Relaxed structures from a DFT study of these cases:
- the reaction Cu(NMe3)* + NMe3(g) → Cu(NMe3)2* at a top Cu atom (originally bonded to 3 Cl) on CuCl(110)
- the reaction Cu(NMe3)2* + Cl* → Cu vacancy + CuCl(NMe3)2(g) at a top Cu atom (originally bonded to 3 Cl) on CuCl(110)
- the reaction Cu* + Cl* → Cu vacancy + CuCl(g) at a top Cu atom (originally bonded to 3 Cl) on CuCl(110)
- the reaction Cu* + Cl* + 2 NMe3(g) → Cu vacancy + CuCl(NMe3)2(g) at a top Cu atom (originally bonded to 3 Cl) on CuCl(110)
- the etch reaction CuCl(s) + 2 NMe3(g) → CuCl(NMe3)2(g) of bulk CuCl (F-43m)
- a top Cu atom (originally bonded to 3 Cl) carrying 1 NMe3 on CuCl(110)
- a top Cu atom (originally bonded to 3 Cl) carrying 2 NMe3 on CuCl(110)

They can include metastable forms and reference structures, such as a clean host or a free molecule. Learned potentials proposed many of the starting structures, and made any amorphous part.

A slab (C6Cl40Cu40H18N2), relaxed in r2SCAN+rVV10 with the first 32 atoms held:
106
Lattice="13.0353 0 0 -4.3451 12.2898 0 0 0 27.5" pbc="T T F"
Cl 12.092 0.632 6
Cl 7.573 3.756 6.148
Cl -0.889 9.803 6.06
Cl 0.627 3.82 6.333
Cl 3.107 6.953 6.313
Cl 5.099 0.715 6.448
Cl 9.608 7.147 6.45
Cl 5.309 10.296 6.463
Cu 8.016 5.711 7.099
Cu 1.366 5.764 7.077
Cu 10.294 0.225 7.222
Cu 11.758 2.483 7.181
Cu 5.871 2.699 7.224
Cu 3.611 8.974 7.188
Cu -2.691 9.455 7.328
Cu -1.094 11.67 7.266
Cu 2.145 3.43 7.918
Cu 6.045 8.844 7.964
Cu 6.531 0.424 8.143
Cu -1.965 7.074 8.071
Cl 1.945 0.923 8.221
Cl 4.275 4.064 8.2
Cu 4.342 6.754 8.201
Cu 12.612 0.35 8.257
Cu 8.169 3.28 8.26
Cl 10.572 4.003 8.264
Cu -0.366 9.421 8.283
Cl 8.449 10.142 8.255
Cl 1.986 10.181 8.281
Cl 8.697 0.835 8.622
Cl 6.624 6.789 8.587
Cl 0.17 7.002 8.607
Cu 11.813 2.807 9.72
Cu 3.288 9.054 9.745
Cu 5.46 2.935 9.775
Cu -3.194 9.294 9.838
Cu -1.222 12.186 9.854
Cl 0.965 3.732 10.047
Cl 5.432 9.925 10.123
Cl 5.358 0.681 10.233
Cl 9.86 6.944 10.184
Cl 3.241 6.846 10.259
Cl 11.871 0.635 10.379
Cl 7.585 3.779 10.37
Cl -1.053 9.957 10.392
Cu 1.099 5.93 10.685
Cu 5.283 12.128 10.692
Cu 7.869 6.029 10.81
Cl 4.412 3.688 11.84
Cl 10.984 3.837 11.914
Cl 8.647 9.917 11.941
Cl 2.269 9.964 11.911
Cl 2.271 0.79 11.958
Cu 2.173 3.663 12.035
Cl -0.182 7.045 12.231
Cl 6.346 6.996 12.213
Cu 6.284 9.404 12.16
Cu 6.09 0.089 12.308
Cl 8.446 0.84 12.318
Cu 3.868 5.771 12.338
Cu 10.508 6.231 12.279
Cu 0.201 0.116 12.352
Cu 8.846 4.024 12.448
Cu 0.153 9.606 12.535
Cu -0.744 2.451 13.208
Cu 1.483 5.811 13.219
Cu 3.928 9.335 13.227
Cu 5.399 11.536 13.179
Cu 8.196 6.348 13.321
Cu 9.759 8.536 13.26
Cu -0.585 11.968 13.286
Cl 11.743 0.457 13.976
Cl 0.943 3.73 13.967
Cl 3.185 7.125 13.985
Cl -1.432 9.958 14.04
Cl 7.386 4.143 14.08
Cl 5.488 0.583 14.404
Cl 5.743 9.697 14.433
Cl 10.039 6.748 14.531
H 3.825 2.895 14.74
H 4.649 4.461 14.65
H 9.531 2.165 14.805
H 8.351 0.064 15.117
C 4.116 3.777 15.308
H 3.22 4.274 15.7
Cu 6.659 2.491 15.775
C 9.527 2.324 15.882
H 9.492 3.396 16.076
C 8.395 0.229 16.193
H 10.44 1.894 16.312
N 5.002 3.379 16.416
N 8.335 1.677 16.466
H 5.929 5.265 16.508
H 3.193 12.023 16.647
H 4.981 12.091 16.587
H 3.988 1.569 16.745
C 5.382 4.591 17.167
C 4.264 2.462 17.303
H 4.486 5.105 17.54
H 3.354 2.947 17.682
C 8.36 1.882 17.926
H 6.014 4.317 18.011
H 4.895 2.18 18.146
H 8.339 2.95 18.143
H 7.491 1.404 18.378
H 9.273 1.449 18.359

A slab (C6Cl40Cu40H18N2), relaxed in r2SCAN+rVV10 with the first 32 atoms held:
106
Lattice="13.0353 0 0 -4.3451 12.2898 0 0 0 27.5" pbc="T T F"
Cl 12.092 0.632 6
Cl 7.573 3.756 6.148
Cl -0.889 9.803 6.06
Cl 0.627 3.82 6.333
Cl 3.107 6.953 6.313
Cl 5.099 0.715 6.448
Cl 9.608 7.147 6.45
Cl 5.309 10.296 6.463
Cu 8.016 5.711 7.099
Cu 1.366 5.764 7.077
Cu 10.294 0.225 7.222
Cu 11.758 2.483 7.181
Cu 5.871 2.699 7.224
Cu 3.611 8.974 7.188
Cu -2.691 9.455 7.328
Cu -1.094 11.67 7.266
Cu 2.145 3.43 7.918
Cu 6.045 8.844 7.964
Cu 6.531 0.424 8.143
Cu -1.965 7.074 8.071
Cl 1.945 0.923 8.221
Cl 4.275 4.064 8.2
Cu 4.342 6.754 8.201
Cu 12.612 0.35 8.257
Cu 8.169 3.28 8.26
Cl 10.572 4.003 8.264
Cu -0.366 9.421 8.283
Cl 8.449 10.142 8.255
Cl 1.986 10.181 8.281
Cl 8.697 0.835 8.622
Cl 6.624 6.789 8.587
Cl 0.17 7.002 8.607
Cu 11.811 2.804 9.719
Cu 3.283 9.056 9.75
Cu 5.463 2.936 9.774
Cu -3.192 9.302 9.839
Cu -1.227 12.183 9.853
Cl 0.965 3.73 10.047
Cl 5.43 9.924 10.124
Cl 5.357 0.681 10.229
Cl 9.86 6.948 10.184
Cl 3.241 6.846 10.259
Cl 11.872 0.633 10.38
Cl 7.587 3.782 10.371
Cl -1.05 9.956 10.394
Cu 1.1 5.926 10.685
Cu 5.283 12.126 10.693
Cu 7.87 6.032 10.812
Cl 4.415 3.692 11.837
Cl 10.984 3.839 11.912
Cl 8.648 9.92 11.942
Cl 2.265 9.963 11.916
Cl 2.28 0.785 11.961
Cu 2.175 3.671 12.032
Cl -0.181 7.045 12.23
Cl 6.346 6.999 12.215
Cu 6.283 9.409 12.161
Cu 6.091 0.089 12.299
Cl 8.452 0.847 12.317
Cu 3.873 5.777 12.336
Cu 10.503 6.233 12.277
Cu 0.208 0.121 12.353
Cu 8.846 4.023 12.449
Cu 0.147 9.582 12.534
Cu -0.741 2.455 13.206
Cu 1.489 5.818 13.219
Cu 3.929 9.333 13.226
Cu 5.401 11.541 13.18
Cu 8.194 6.35 13.325
Cu 9.759 8.539 13.262
Cu -0.578 11.953 13.287
Cl 11.746 0.461 13.974
Cl 0.943 3.735 13.963
Cl 3.19 7.125 13.989
Cl -1.429 9.954 14.048
Cl 7.388 4.152 14.085
Cl 5.495 0.581 14.396
Cl 5.742 9.702 14.434
Cl 10.043 6.75 14.53
H 4.65 4.448 14.639
H 3.835 2.878 14.725
H 9.533 2.171 14.811
H 8.348 0.078 15.121
C 4.114 3.763 15.293
H 3.212 4.256 15.675
Cu 6.664 2.502 15.797
C 9.53 2.333 15.888
H 9.496 3.405 16.079
C 8.396 0.239 16.198
H 10.445 1.905 16.316
N 4.993 3.374 16.411
N 8.34 1.687 16.475
H 5.895 5.271 16.508
H 4.982 12.098 16.588
H 3.995 1.553 16.731
H 3.194 12.034 16.654
C 5.351 4.591 17.163
C 4.252 2.451 17.29
H 4.446 5.094 17.528
H 3.331 2.927 17.652
C 8.37 1.89 17.936
H 5.981 4.325 18.013
H 4.874 2.18 18.144
H 8.357 2.957 18.155
H 7.499 1.417 18.389
H 9.281 1.449 18.365

A slab (C6Cl40Cu40H18N2), relaxed in r2SCAN+rVV10 with the first 32 atoms held:
106
Lattice="13.0353 0 0 -4.3451 12.2898 0 0 0 27.5" pbc="T T F"
Cl 12.092 0.632 6
Cl 7.573 3.756 6.148
Cl -0.889 9.803 6.06
Cl 0.627 3.82 6.333
Cl 3.107 6.953 6.313
Cl 5.099 0.715 6.448
Cl 9.608 7.147 6.45
Cl 5.309 10.296 6.463
Cu 8.016 5.711 7.099
Cu 1.366 5.764 7.077
Cu 10.294 0.225 7.222
Cu 11.758 2.483 7.181
Cu 5.871 2.699 7.224
Cu 3.611 8.974 7.188
Cu -2.691 9.455 7.328
Cu -1.094 11.67 7.266
Cu 2.145 3.43 7.918
Cu 6.045 8.844 7.964
Cu 6.531 0.424 8.143
Cu -1.965 7.074 8.071
Cl 1.945 0.923 8.221
Cl 4.275 4.064 8.2
Cu 4.342 6.754 8.201
Cu 12.612 0.35 8.257
Cu 8.169 3.28 8.26
Cl 10.572 4.003 8.264
Cu -0.366 9.421 8.283
Cl 8.449 10.142 8.255
Cl 1.986 10.181 8.281
Cl 8.697 0.835 8.622
Cl 6.624 6.789 8.587
Cl 0.17 7.002 8.607
Cu 11.821 2.799 9.709
Cu 3.295 9.011 9.712
Cu 5.505 2.993 9.791
Cu -3.217 9.278 9.837
Cu -1.201 12.217 9.851
Cl 0.977 3.731 10.054
Cl 5.426 9.922 10.122
Cl 5.342 0.71 10.204
Cl 9.861 6.949 10.194
Cl 3.267 6.826 10.283
Cl 11.854 0.63 10.377
Cl 7.631 3.76 10.393
Cl -1.074 9.969 10.383
Cu 1.113 5.943 10.659
Cu 5.264 12.12 10.703
Cu 7.915 5.981 10.89
Cl 4.453 3.686 11.894
Cl 11.027 3.87 11.872
Cl 2.255 9.918 11.899
Cl 2.253 0.752 11.954
Cu 2.217 3.738 12.006
Cl 8.649 9.948 11.954
Cl 6.374 7.006 12.227
Cl -0.171 7.054 12.228
Cu 6.304 9.431 12.153
Cu 1.782 12.182 12.233
Cl 8.422 0.814 12.327
Cu 10.45 6.215 12.299
Cu 0.142 0.259 12.376
Cu 4.004 5.775 12.411
Cu 0.077 9.52 12.44
Cu 8.95 3.937 12.57
Cu 1.56 5.892 13.175
Cu 9.572 8.454 13.234
Cu 3.978 9.292 13.182
Cu 5.355 11.542 13.212
Cu -0.702 2.57 13.257
Cu -0.569 11.886 13.322
Cu 8.152 6.218 13.425
Cl 11.669 0.591 13.983
Cl 1.014 3.815 13.971
Cl 3.258 7.142 14.011
Cl 5.397 0.898 14.114
Cl -1.399 9.952 14.086
Cl 7.515 4.13 14.172
Cl 5.778 9.743 14.435
Cl 10.073 6.805 14.546
H 1.732 0.963 14.703
H 1.343 9.468 14.899
H 2.49 10.828 14.909
H 3.418 2.531 15.37
C 2.013 10.061 15.522
C 1.543 0.701 15.744
H -3.118 11.95 15.795
Cu -0.105 12.004 15.922
H 2.78 9.404 15.952
H 0.743 1.347 16.126
C 3.212 2.298 16.412
N 2.778 0.889 16.529
N 1.238 10.713 16.593
H 2.424 2.968 16.78
H -0.109 9.111 16.766
H 2.657 12.246 16.831
H 4.121 2.447 16.995
C 0.58 9.668 17.4
C 2.174 11.481 17.438
H 1.326 8.979 17.819
C 2.483 0.594 17.943
H 2.942 10.817 17.859
H -2.202 11.853 18.034
H 0.024 10.133 18.214
H 1.697 1.264 18.319
H 1.627 11.957 18.252
H 3.383 0.732 18.542

A slab (C6Cl40Cu40H18N2), relaxed in r2SCAN+rVV10 with the first 32 atoms held:
106
Lattice="13.0353 0 0 -4.3451 12.2898 0 0 0 27.5" pbc="T T F"
Cl 12.092 0.632 6
Cl 7.573 3.756 6.148
Cl -0.889 9.803 6.06
Cl 0.627 3.82 6.333
Cl 3.107 6.953 6.313
Cl 5.099 0.715 6.448
Cl 9.608 7.147 6.45
Cl 5.309 10.296 6.463
Cu 8.016 5.711 7.099
Cu 1.366 5.764 7.077
Cu 10.294 0.225 7.222
Cu 11.758 2.483 7.181
Cu 5.871 2.699 7.224
Cu 3.611 8.974 7.188
Cu -2.691 9.455 7.328
Cu -1.094 11.67 7.266
Cu 2.145 3.43 7.918
Cu 6.045 8.844 7.964
Cu 6.531 0.424 8.143
Cu -1.965 7.074 8.071
Cl 1.945 0.923 8.221
Cl 4.275 4.064 8.2
Cu 4.342 6.754 8.201
Cu 12.612 0.35 8.257
Cu 8.169 3.28 8.26
Cl 10.572 4.003 8.264
Cu -0.366 9.421 8.283
Cl 8.449 10.142 8.255
Cl 1.986 10.181 8.281
Cl 8.697 0.835 8.622
Cl 6.624 6.789 8.587
Cl 0.17 7.002 8.607
Cu 5.385 2.828 9.749
Cu 11.799 2.789 9.723
Cu 3.25 8.976 9.709
Cu -3.211 9.296 9.844
Cu 3.294 0.106 9.862
Cl 0.961 3.7 10.055
Cl 5.382 9.92 10.138
Cl 9.846 6.961 10.179
Cl 5.487 0.647 10.296
Cl 7.532 3.841 10.339
Cl 3.247 6.796 10.262
Cl 11.855 0.618 10.371
Cl -1.1 10.041 10.353
Cu 1.11 5.892 10.677
Cu 5.111 12.072 10.704
Cu 7.831 6.086 10.803
Cl 4.403 3.702 11.819
Cl 10.964 3.868 11.903
Cl 2.104 9.793 11.85
Cl 8.61 9.924 11.948
Cl 2.319 0.785 12.004
Cu 2.175 3.665 12.057
Cl -0.207 6.995 12.212
Cl 6.314 7.043 12.227
Cu 6.241 9.457 12.189
Cu 0.216 0.144 12.288
Cl 8.7 1.176 12.297
Cu 10.463 6.243 12.273
Cu 8.789 4.077 12.38
Cu 3.898 5.772 12.391
Cu -0.105 9.407 12.429
Cu 2.815 11.833 12.541
Cu -0.772 2.453 13.163
Cu 1.511 5.825 13.226
Cu 3.821 9.479 13.216
Cu 5.358 11.624 13.174
Cu 8.167 6.391 13.32
Cu 9.738 8.555 13.269
Cu -0.554 11.891 13.282
Cl 11.77 0.45 13.959
Cl 0.901 3.748 13.952
Cl 3.183 7.149 13.997
Cl 7.364 4.197 14.071
Cl -1.48 9.952 14.092
Cl 5.7 0.307 14.163
Cl 5.637 9.764 14.436
Cl 10.025 6.748 14.526
H 4.015 2.578 14.581
H 4.59 4.251 14.64
H 9.681 2.405 14.763
H 8.591 0.263 15.136
C 4.134 3.451 15.22
H 3.154 3.777 15.586
Cu 6.817 2.565 15.826
C 9.696 2.585 15.836
H 9.612 3.657 16.01
C 8.664 0.443 16.209
H 10.639 2.208 16.249
N 5.009 3.116 16.36
H 4.269 1.156 16.52
N 8.553 1.891 16.463
H 9.626 0.057 16.573
H 5.624 5.111 16.617
H 3.498 12.208 16.696
C 4.369 2.043 17.144
C 5.154 4.32 17.201
H 3.375 2.363 17.483
H 4.17 4.666 17.543
C 8.609 2.123 17.92
H 4.985 1.806 18.011
H 8.536 3.191 18.12
H 5.775 4.091 18.067
H 9.556 1.746 18.33
H 7.781 1.607 18.404

A molecule (C6ClCuH18N2), relaxed in r2SCAN+rVV10:
28
C6ClCuH18N2
Cu -0.055 0.192 0.464
Cl -0.313 1.049 2.54
N -0.568 -1.717 0.606
C -0.475 -2.481 -0.647
C -1.957 -1.754 1.102
C 0.313 -2.326 1.62
H -1.127 -2.033 -1.394
H -0.775 -3.528 -0.491
H 0.551 -2.457 -1.011
H -2.267 -2.791 1.292
H -2.014 -1.169 2.018
H -2.618 -1.314 0.356
H 1.341 -2.312 1.26
H 0.248 -1.74 2.535
H 0.013 -3.366 1.812
N 0.577 1.693 -0.663
C 1.825 2.194 -0.057
C -0.447 2.752 -0.582
C 0.819 1.353 -2.073
H 1.635 2.423 0.99
H 2.174 3.092 -0.586
H 2.591 1.422 -0.119
H -1.371 2.395 -1.035
H -0.63 2.979 0.467
H -0.109 3.652 -1.113
H 1.166 2.233 -2.635
H -0.103 0.986 -2.521
H 1.577 0.574 -2.133
